At the HSE06 hybrid DFT level, Pt in place of Co at the interface of CoSi2(001) on Si(001), sevenfold (1.69×10¹⁴ per cm²) (remark: an idealized interface; the same calculation in r2SCAN failed its lab check) shows an electron Schottky barrier height of 0.62 eV and a Schottky barrier height for holes of 0.53 eV.
According to r²SCAN+rVV10, Im-3m Na(110) on P21/c Ba3As14(010) has a smallest cross-interface atomic separation of 2.86 angstrom and an interface dipole potential of -1.24 eV.
At the r2SCAN meta-GGA level, Al in Rh at 500 K shows a ΔG_seg (bulk → GB) of -0.180 eV, a minimum segregation energy of -0.358 eV and a solute misfit volume of -0.230 Å3.
According to r²SCAN+rVV10, P2_1/c lanthanum oxyorthosilicate (10-1) deposited on I-42d silica(100) has a smallest cross-interface atomic separation of 1.62 angstrom.
At the r²SCAN+rVV10 level, I4/mmm bismuth oxyselenide (101) deposited on Fm-3m magnesium selenide (100) shows a work of separation W_sep of 0.49 J/m², a smallest cross-interface atomic separation of 2.02 angstrom and an interface dipole potential of -0.85 eV.
According to HSE06 + spin-orbit coupling, the junction between ZnMgS (Zn fraction 0.625) and aluminum phosphide, strained to AlP (110) (remark: this method failed a lab check: barrier for electrons) has a conduction band step from Zn0.625Mg0.375S to AlP of -0.366 eV.
According to r²SCAN+rVV10 with HSE06 band edges, Pnma dicalcium silicate (100) grown on Fm-3m rubidium hydride (110) has a valence band step from RbH to Ca2SiO4 of -1.62 eV and a conduction band step from RbH to Ca2SiO4 of 0.41 eV.
At the r²SCAN+rVV10 level, F-43m beryllium telluride (110) grown on P-4m2 InGaP2(112) [zincblende (110)] (remark: not checked against measurements) shows a valence band step from InGaP2 to BeTe of 0.21 eV and a conduction band step from InGaP2 to BeTe of 0.86 eV.
At the r2SCAN meta-GGA level, GdSi2 on Si(001), with segregated P shows an interfacial energy of 0.53 J/m².
According to HSE06 hybrid DFT, P-4m2 Si3Ge(112) [diamond structure (110)] grown on I-42d copper indium sulfide (110) (remark: not checked against measurements) has a valence band step from CuInS2 to Si3Ge of 0.68 eV and a conduction band step from CuInS2 to Si3Ge of 0.32 eV.
According to r²SCAN+rVV10, Pm-3m SrHg(100) deposited on Pmn2_1 Cu2MgSiSe4(010) (remark: this method failed a lab check: work of separation) has a work of separation W_sep of 1.24 J/m².
At the r²SCAN+rVV10 level, monolayer Bi2Se3 on TaS2 shows a work per unit area to rigidly separate the interface of 0.269 J/m², a monolayer–substrate separation of 3.233 angstrom, a work function Φ of the contact of 6.131 eV and a vacuum level shift on adding the 2D layer of -0.247 eV.
At the r²SCAN+rVV10 level, C2/c zirconium molybdate (001) deposited on Pbam lead zirconate (100) shows a work of separation W_sep of 0.83 J/m², a smallest cross-interface atomic separation of 1.93 angstrom and an interface dipole potential of 0.28 eV.
According to r²SCAN+rVV10, Pm-3m ZrRu(110) deposited on Fdd2 silver(III) oxide (010) has a smallest cross-interface atomic separation of 1.93 angstrom and an interface dipole potential of -1.83 eV.
At the r²SCAN+rVV10 level, Pm-3m SrMg(110) deposited on P4/nmm lithium hydroxide (001) shows a smallest cross-interface atomic separation of 2.61 angstrom and an interface dipole potential of 2.40 eV.
At the r²SCAN+rVV10 level, P6_3/mmc ruthenium(10-10) deposited on Pnnm ruthenium diphosphide (101) (remark: this method failed a lab check: work of separation) shows a work of separation W_sep of 4.31 J/m².
According to r²SCAN+rVV10, P6222 TaGe2(10-10) on P41212 SiO2(100) has a smallest cross-interface atomic separation of 1.89 angstrom.
According to r²SCAN+rVV10 with HSE06 band edges, the P6_3/mmc titanium(10-10)/F-43m cadmium telluride (110) interface (remark: this method failed a lab check: a barrier's change between two metals on one substrate) has an electron injection barrier of -0.13 eV and a hole injection barrier of 1.42 eV. In experiments on Ti on CdTe, the Schottky barrier for holes is 1.15 eV.
According to r2SCAN meta-GGA, NiSi(001)/Si(001) junction with Pt replacing Ni at the interface (at a coverage of 1.12 × 10¹⁴ atoms cm⁻²) (remark: an idealized interface; this method failed its lab check) has a Schottky barrier height change for electrons relative to the clean interface of -0.01 eV.
According to r²SCAN+rVV10, I-42d zinc germanium arsenide (110) deposited on P-4m2 Si3Ge(112) [diamond structure (110)] has an ideal work of separation of 2.43 J/m², a min. cross-interface atomic distance of 2.34 angstrom and an interface dipole energy of -0.16 eV.
According to r²SCAN+rVV10, F-43m gallium phosphide (100) deposited on P4/nmm SmSF(001) has a work of separation W_sep of 1.05 J/m², a smallest cross-interface atomic separation of 2.57 angstrom and an interface dipole potential of 0.05 eV.
At the r2SCAN meta-GGA level, gadolinium on an O-terminated diamond(111) substrate shows an interfacial energy of -6.54 J/m².
According to r2SCAN meta-GGA, Zn in place of Ge or Si at the interface of Si0.5Ge0.5 on Ge(001) (1.55×10¹⁴ per cm²) (remark: the alloy is an ordered stand-in) has an E_seg (from bulk Ge) of 0.05 eV, a segregation energy E_seg from the Si0.5Ge0.5 interior of -0.35 eV and a partition energy ΔE_part (Si0.5Ge0.5 − Ge) of 0.41 eV.
According to r²SCAN+rVV10, P4_2/mnm iridium oxide (101) deposited on C2/m magnesium metavanadate (001) (remark: this method failed a lab check: work of separation) has a work of separation W_sep of 1.63 J/m².